The V$_\text{O}$-V$_\text{O}$ associate in α-quartz SiO$_{2}$ (charge 0) was studied in DFT (r2SCAN) (remark: the vacancy's electrons may be shared out unevenly), where its O Bader charge (one atom, 5.2 Å from the defect center) equals -1.62 e.

Within r²SCAN on r²SCAN+rVV10 geometries, a surface O atom (bonded to 4 Hf; 2.2 Å below the surface's top heavy atom) of bare a-HfO$_{2}$ (remark: one small patch, and a learned potential made the glass) is found to have a ground-state Bader charge of O of -1.36 e and a final-state Bader charge of O, including the core-hole charge of -0.83 e.